Calculated properties

According to r²SCAN, SrCaLaSbO6 (Pc) has a maximum phonon wavenumber of 688 1/cm, a frequency of the highest longitudinal optical (LO) mode at the Γ point of 688 1/cm, a phonon band center of 316 1/cm, a Debye temperature from the mean lattice vibrational frequency of 605 K, a width of the largest phonon bandgap of 29 1/cm and a zero-point energy correction of 58.7 meV per atom.
At the r2SCAN+rVV10 level, RbSb2 (C2/m) shows a maximum phonon wavenumber of 187 1/cm, a frequency of the highest longitudinal optical (LO) mode at the Γ point of 186 1/cm, a phonon band center of 88 1/cm, a Debye temperature from the mean lattice vibrational frequency of 170 K, a width of the largest phonon bandgap of 56 1/cm and a zero-point energy correction of 16.4 meV per atom.
At the r²SCAN level, CrAlGa₂S₆ (C2/c, #15) shows a maximum phonon wavenumber of 431 1/cm, a frequency of the highest longitudinal optical (LO) mode at the Γ point of 431 1/cm, a phonon band center of 247 1/cm, a Debye temperature from the mean lattice vibrational frequency of 473 K, a width of the largest phonon bandgap of 0 1/cm and a zero-point energy correction of 45.9 meV per atom.
At the r2SCAN+rVV10 level, In2Te5(I) (Cc) shows a maximum phonon wavenumber of 205 1/cm, a phonon band center of 99 1/cm, a Debye temperature from the mean lattice vibrational frequency of 189 K, a width of the largest phonon bandgap of 20 1/cm, a zero-point energy correction of 18.3 meV per atom and a constant-volume specific heat (Cv, 298 K) of 0.197 J g⁻¹ K⁻¹.
At the r²SCAN level, Cd₄OS₃ (Pmn2₁, #31) shows a maximum phonon wavenumber of 433 1/cm, a frequency of the highest longitudinal optical (LO) mode at the Γ point of 433 1/cm, a phonon band center of 192 1/cm, a Debye temperature from the mean lattice vibrational frequency of 369 K, a width of the largest phonon bandgap of 97 1/cm and a zero-point energy correction of 35.7 meV per atom.
At the r²SCAN level, ScYCF₂ (P3m1, #156) shows a maximum phonon wavenumber of 629 1/cm, a frequency of the highest longitudinal optical (LO) mode at the Γ point of 628 1/cm, a phonon band center of 292 1/cm, a Debye temperature from the mean lattice vibrational frequency of 561 K, a width of the largest phonon bandgap of 0 1/cm and a zero-point energy correction of 54.3 meV per atom.
At the r²SCAN level, SnSiP₃ (Pnma, #62) shows a maximum phonon wavenumber of 483 1/cm, a phonon band center of 249 1/cm, a Debye temperature from the mean lattice vibrational frequency of 477 K, a width of the largest phonon bandgap of 45 1/cm, a zero-point energy correction of 46.2 meV per atom and a constant-volume specific heat (Cv, 298 K) of 0.451 J g⁻¹ K⁻¹.
According to r²SCAN, kagome Sn₂Fe₃ has a maximum phonon wavenumber of 266 1/cm, a phonon band center of 158 1/cm, a Debye temperature from the mean lattice vibrational frequency of 303 K, a width of the largest phonon bandgap of 0 1/cm, a zero-point energy correction of 29.4 meV per atom and a constant-volume specific heat (Cv, 298 K) of 0.292 J g⁻¹ K⁻¹.
At the r²SCAN level, SrSiTeO₆ (P312, #149) shows a maximum phonon wavenumber of 822 1/cm, a frequency of the highest longitudinal optical (LO) mode at the Γ point of 822 1/cm, a phonon band center of 436 1/cm, a Debye temperature from the mean lattice vibrational frequency of 836 K, a width of the largest phonon bandgap of 34 1/cm and a zero-point energy correction of 81.0 meV per atom.
According to r²SCAN, Cd₃SiO₅ (cadmium oxyorthosilicate) (P4/nmm, #129) has a maximum phonon wavenumber of 1013 1/cm, a frequency of the highest longitudinal optical (LO) mode at the Γ point of 1013 1/cm, a phonon band center of 349 1/cm, a Debye temperature from the mean lattice vibrational frequency of 670 K, a width of the largest phonon bandgap of 279 1/cm and a zero-point energy correction of 65.0 meV per atom.
According to r2SCAN+rVV10, ZnInAlTeSe3 (P1) has a maximum phonon wavenumber of 373 1/cm, a frequency of the highest longitudinal optical (LO) mode at the Γ point of 373 1/cm, a phonon band center of 159 1/cm, a Debye temperature from the mean lattice vibrational frequency of 306 K, a width of the largest phonon bandgap of 99 1/cm and a zero-point energy correction of 29.7 meV per atom.
According to r2SCAN+U, CoYF₅ (C2/c, #15) has a maximum phonon wavenumber of 626 1/cm, a frequency of the highest longitudinal optical (LO) mode at the Γ point of 626 1/cm, a phonon band center of 255 1/cm, a Debye temperature from the mean lattice vibrational frequency of 489 K, a width of the largest phonon bandgap of 0 1/cm and a zero-point energy correction of 47.4 meV per atom.
According to r2SCAN+U, Sr3Cr2NbO9 (P-3m1) (remark: has imaginary modes; may be too low, without LO-TO splitting) has a maximum phonon wavenumber of 850 1/cm.
At the r²SCAN level, Hg₂NaO₂I (P6₂22, #180) shows a maximum phonon wavenumber of 629 1/cm, a frequency of the highest longitudinal optical (LO) mode at the Γ point of 629 1/cm, a phonon band center of 200 1/cm, a Debye temperature from the mean lattice vibrational frequency of 384 K, a width of the largest phonon bandgap of 114 1/cm and a zero-point energy correction of 37.2 meV per atom.
According to r2SCAN+U, Pd₂NiF₉ (P321, #150) (remark: has imaginary modes; may be too low, without LO-TO splitting) has a maximum phonon wavenumber of 623 1/cm.
At the r²SCAN level, La3SbN2 (Pmmn) (remark: may be too low, without LO-TO splitting) shows a maximum phonon wavenumber of 513 1/cm.
At the r²SCAN level, Cr₂AlMnSe₆ (R3, #146) shows a maximum phonon wavenumber of 279 1/cm, a phonon band center of 170 1/cm, a Debye temperature from the mean lattice vibrational frequency of 326 K, a width of the largest phonon bandgap of 9 1/cm, a zero-point energy correction of 31.6 meV per atom and a constant-volume specific heat (Cv, 298 K) of 0.355 J g⁻¹ K⁻¹.
At the r2SCAN+rVV10 level, C₁₂H₁₀Cl₂HgN₂O₄ (P-1, #2) shows a maximum phonon wavenumber of 3193 1/cm, a phonon band center of 1002 1/cm, a Debye temperature from the mean lattice vibrational frequency of 1921 K, a width of the largest phonon bandgap of 1018 1/cm, a zero-point energy correction of 186.3 meV per atom and a constant-volume specific heat (Cv, 298 K) of 0.634 J g⁻¹ K⁻¹.
According to r2SCAN+rVV10, SnMg₂SiAs₄ (I-4, #82) has a maximum phonon wavenumber of 401 1/cm, a frequency of the highest longitudinal optical (LO) mode at the Γ point of 397 1/cm, a phonon band center of 202 1/cm, a Debye temperature from the mean lattice vibrational frequency of 387 K, a width of the largest phonon bandgap of 56 1/cm and a zero-point energy correction of 37.6 meV per atom.
At the r2SCAN+rVV10 level, LaI3 (Cmcm) shows a maximum phonon wavenumber of 161 1/cm, a frequency of the highest longitudinal optical (LO) mode at the Γ point of 160 1/cm, a phonon band center of 85 1/cm, a Debye temperature from the mean lattice vibrational frequency of 164 K, a width of the largest phonon bandgap of 0 1/cm and a zero-point energy correction of 15.9 meV per atom.
At the r²SCAN level, MgSrGe (Pnma, #62) shows a maximum phonon wavenumber of 263 1/cm, a frequency of the highest longitudinal optical (LO) mode at the Γ point of 258 1/cm, a phonon band center of 148 1/cm, a Debye temperature from the mean lattice vibrational frequency of 284 K, a width of the largest phonon bandgap of 21 1/cm and a zero-point energy correction of 27.5 meV per atom.
At the r2SCAN+rVV10 level, Mo₃WSe₄S₄ (P3m1, #156) shows a maximum phonon wavenumber of 462 1/cm, a phonon band center of 245 1/cm, a Debye temperature from the mean lattice vibrational frequency of 469 K, a width of the largest phonon bandgap of 0 1/cm, a zero-point energy correction of 45.5 meV per atom and a constant-volume specific heat (Cv, 298 K) of 0.287 J g⁻¹ K⁻¹.
At the r²SCAN level, Cr₃RbS₃ (P6₃/m, #176) shows a maximum phonon wavenumber of 351 1/cm, a phonon band center of 201 1/cm, a Debye temperature from the mean lattice vibrational frequency of 385 K, a width of the largest phonon bandgap of 19 1/cm, a zero-point energy correction of 37.3 meV per atom and a constant-volume specific heat (Cv, 298 K) of 0.472 J g⁻¹ K⁻¹.
At the r²SCAN level, chalcopyrite CuGaS2 (I-42d) shows a maximum phonon wavenumber of 390 1/cm, a frequency of the highest longitudinal optical (LO) mode at the Γ point of 390 1/cm, a phonon band center of 217 1/cm, a Debye temperature from the mean lattice vibrational frequency of 417 K, a width of the largest phonon bandgap of 56 1/cm and a zero-point energy correction of 40.4 meV per atom. Experiment gives CuGaS2 (I-42d) a Debye temperature of 356 K (T to 0 K limit).
At the r²SCAN level, Bi₂Ca₂BaO₇ (I4/mmm, #139) (remark: has imaginary modes; may be too low, without LO-TO splitting) shows a maximum phonon wavenumber of 521 1/cm.
According to r2SCAN+rVV10, PrKTe₄ (P4/nbm, #125) has a maximum phonon wavenumber of 181 1/cm, a phonon band center of 98 1/cm, a Debye temperature from the mean lattice vibrational frequency of 188 K, a width of the largest phonon bandgap of 18 1/cm, a zero-point energy correction of 18.2 meV per atom and a constant-volume specific heat (Cv, 298 K) of 0.212 J g⁻¹ K⁻¹.
According to r²SCAN, LiRhS4 (P21/c) (remark: may be too low, without LO-TO splitting) has a maximum phonon wavenumber of 496 1/cm.
According to r²SCAN, CrCoS₃ (P2₁/m, #11) (remark: may be too low, without LO-TO splitting) has a maximum phonon wavenumber of 396 1/cm.
At the r²SCAN level, GdAlO3 perovskite (Pnma) shows a maximum phonon wavenumber of 747 1/cm, a phonon band center of 390 1/cm, a Debye temperature from the mean lattice vibrational frequency of 748 K, a width of the largest phonon bandgap of 24 1/cm, a zero-point energy correction of 72.5 meV per atom and a constant-volume specific heat (Cv, 298 K) of 0.394 J g⁻¹ K⁻¹.
At the r²SCAN level, KNiIO₆ (potassium nickel(IV) periodate) (P312, #149) shows a maximum phonon wavenumber of 721 1/cm, a frequency of the highest longitudinal optical (LO) mode at the Γ point of 721 1/cm, a phonon band center of 401 1/cm, a Debye temperature from the mean lattice vibrational frequency of 768 K, a width of the largest phonon bandgap of 105 1/cm and a zero-point energy correction of 74.5 meV per atom.
According to r²SCAN, CaNa₂P₄O₁₂ (P4/nbm, #125) has a maximum phonon wavenumber of 1357 1/cm, a frequency of the highest longitudinal optical (LO) mode at the Γ point of 1354 1/cm, a phonon band center of 499 1/cm, a Debye temperature from the mean lattice vibrational frequency of 958 K, a width of the largest phonon bandgap of 76 1/cm and a zero-point energy correction of 92.8 meV per atom.
At the r²SCAN level, V₄YLa₃O₁₆ (C222, #21) shows a maximum phonon wavenumber of 948 1/cm, a frequency of the highest longitudinal optical (LO) mode at the Γ point of 947 1/cm, a phonon band center of 372 1/cm, a Debye temperature from the mean lattice vibrational frequency of 714 K, a width of the largest phonon bandgap of 260 1/cm and a zero-point energy correction of 69.2 meV per atom.